Crystal; Space group; Method; Remark; Energy relative to the composition-weighted average of HfO₂ and ZrO₂ in their P21/c forms [meV per atom]
ordered Hf₀.₅Zr₀.₅O₂; #7; revPBE; doubtful: it includes the strain energy of another functional's geometry; 0.533